DFT results

Cd4Hg2SSe5 in P3m1, +1.6% biaxial strain in the (11-20) plane, other dimensions held by PBE+D3 → total energy per atom referenced to zero strain 4.625 meV per atom, avg. in-plane stress (+ = tension) 1.594 GPa